DFT results

| compound | space group | case | method | remark | result |
|---|---|---|---|---|---|
| 4H-silicon carbide | - | C self-interstitial, spin-polarized, total moment 2 μB at charge state 0 and 1 μB at charge state -1, not the lowest-energy structure but a metastable one at charge state -1 | HSE | the spin is unsure; such values missed their lab check | emission FWHM at 0 K for hole capture in charge state -1 0.41 eV |
| the gas-phase dissociation ZnMe(CH2SiMe3) → Zn(CH2SiMe3) + CH3 | - | - | B2GP-PLYP-D3(BJ)//ωB97X-D3(BJ) | not checked against measurements | ΔE_diss(0 K) 3.06 eV |
| thermal ALD of Ru on Ru(0001) from RuH2(PF3)4, then N2O | - | doses: 10 Pa for 2 s then 100 Pa for 10 s, with 5 s purges | a mean-field microkinetic model on optB88-vdW//rev-vdW-DF2 (worse than guessing on published processes) | this model missed its lab check; near this end, growth that counts as self-limited may still rise with the dose | low-temperature edge of the ALD window for temperatures scanned from 50 to 400 °C 175 °C; maximum deposition temperature within the ALD window, scanned from 50 to 400 °C 250 °C |
| ZrSi2-type LuGe2 | - | - | PBEsol + Boltzmann transport | the same calculation in r2SCAN missed its lab check | a-axis phonon-limited resistivity at 673 K 44.5 uOhm cm; electrical resistivity due to phonon scattering at 673 K, current along b 66.1 uOhm cm; c-axis phonon-limited resistivity at 673 K 31.1 uOhm cm; average electrical resistivity over crystal directions at 673 K, phonon scattering only 43.0 uOhm cm |
| F⁻ formation from gaseous HfHF3 by electron-induced ion-pair dissociation, leaving HfHF2⁺ | - | - | B2GP-PLYP-D3(BJ)//ωB97X-D3(BJ) | not checked against measurements | thermochemical threshold at 0 K 11.47 eV |
| Ti adatom on the Al-terminated D0_22-Al3Ti(110) surface | - | bulk-terminated, minimum-surface-energy termination | RPBE | not checked against measurements; its lowest form is Ti on Al's site plus Al adatom; uses lower magnetic states in which it wasn't relaxed | E_f^eff at 300 °C (relative to stoichiometric bulk) 1.37 eV |
| near-interfacial V_Si center in a SiO2-on-Si(110) stack | - | Si side of interface 1, 2.9 Å in, site bound to 4 Si | HSE | one site in one model; a nearby site is lower; a lower state of another sort isn't counted; this method missed its lab check; includes rebonding | defect level for the vertical transition from charge -1 to -2, measured from the silicon valence band edge 1.39 eV; energy gained by relaxing the defect in charge state -2 from the geometry of charge state -1 0.35 eV; defect level for the vertical transition from charge -2 to -1, measured from the silicon valence band edge 0.77 eV; energy gained by relaxing the defect in charge state -1 from the geometry of charge state -2 0.28 eV; configuration coordinate displacement ΔQ for the -1/-2 transition 5.4 amu^½ Å |
| α-cristobalite SiO2(101) surface with a single-silanol density of 4.9 nm⁻² | - | reaction O-Hf(C5H5)(NMe2)2* + NH2 → O-Hf(C5H5)(NMe2)(NMeCH2)* + NH3 (hydrogen abstraction by a radical; following O-H* + HfCp(NMe2)3 → O-Hf(C5H5)(NMe2)2* + HNMe2; the grafted Hf is bonded to one O of the surface), 1.63 nm² surface cell | r2SCAN+rVV10 | not checked against measurements; depends on whether the radical takes a hydrogen bond | transition-state energy relative to the adsorbed state 0.06 eV; ETS − E(separated reactants) -0.14 eV; Ea,rev (from adsorbed products) 0.91 eV; ΔE‡_overall, largest rise from any state to a subsequent one, desorption step included 0.27 eV |
| beta-Si3N4 | P63/m | interstitial H, net spin 1 μB at charge 0 and 0 μB at charge -1, in a metastable form at charge 0 | DD-r2SCAN | one charge is never the lowest (negative U); such values missed their lab check | reorganisation energy λ for q = 0, starting at the q = -1 equilibrium geometry 1.56 eV; mean number of phonons emitted (Huang–Rhys factor) on relaxing in charge state 0 from the charge -1 geometry 23; accepting-mode phonon energy ħΩ for charge state 0, along the 0/-1 configuration coordinate 64 meV; reorganisation energy λ for q = -1, starting at the q = 0 equilibrium geometry 1.95 eV; mean number of phonons emitted (Huang–Rhys factor) on relaxing in charge state -1 from the charge 0 geometry 23; accepting-mode phonon energy ħΩ for charge state -1, along the 0/-1 configuration coordinate 83 meV |
| the gas-phase dissociative ionization e⁻ + C4H2 → CHCC⁺ + CH + 2 e⁻ | - | parent molecule: butadiyne | ωB97M-V//ωB97X-D3(BJ) | - | thermochemical threshold at 0 K 17.82 eV |
| a free-standing (112) film of 8 cation layers cut from tetragonal (P42/nmc) HfO2 | - | indexed on a 3.6 × 3.6 × 5.2 Å cell, with 3 NH3 taken up on each face per 36 Å² cell | r2SCAN+rVV10 | not checked against measurements | E_rel of the parent crystal (reference: bulk monoclinic P21/c) 127.8 meV per cation |
| wurtzite gallium nitride | - | Os incorporated on the Ga sublattice, net magnetization 1 μB (q = +2), 0 μB (q = +1) | DD-r2SCAN + one-dimensional multiphonon theory with HSE06 coupling | from an extrapolated curve; other routes probably dominate; such values missed their lab check badly, and real capture can be far faster | direct NMP hole capture cross section, 300 K, charge state +1 4.8e-23 cm² |
| Si2H6 on Si-terminated CoSi2(111) | - | - | optB88-vdW//rev-vdW-DF2 | the same calculation in rev-vdW-DF2 missed its lab check on binding energies; an adsorbed state has a lower form, perhaps behind a barrier | G_ads (harmonic), 10 Pa, 200 °C 0.66 eV; G_ads (harmonic), 10 Pa, 300 °C 0.87 eV; G_ads (harmonic), 10 Pa, 400 °C 1.08 eV |
| O vacancy decorated with 2 H atoms close to the a-Al2O3/bixbyite-In2O3(001) interface | - | at a depth of 0.1 Å in amorphous Al2O3 from interface 1 | HSE | one site in one model; includes a wider rearrangement of the stack; not checked against measurements | binding energy of 2 H relative to free atoms (positive = bound), in charge state +1 before and after 1.94 eV; binding energy of 2 H relative to free atoms (positive = bound), in charge state 0 before and after 3.31 eV |
| aqueous GeH3-SiH3 | - | before any attack on the bond shown by the dash | ωB97M-V/SMD//B3LYP-D4 | - | Wiberg index of the scissile Ge–Si bond to the leaving group 1.01; q_IAO(central Ge) 0.23 e; IAO partial charge of the leaving silicon atom 0.43 e; E_HOMO -10.049 eV; lowest unoccupied molecular orbital (LUMO) energy (state may be diffuse) 1.314 eV |
| single-atom Zn adsorbate on the Cu(111) facet | - | - | detailed balance with unit sticking on rev-vdW-DF2 | this method missed its lab check on binding energies | log10 of the desorption rate constant in s⁻¹ at 200 °C 2.4; log10 of the desorption rate constant in s⁻¹ at 300 °C 4.3; log10 of the desorption rate constant in s⁻¹ at 400 °C 5.7 |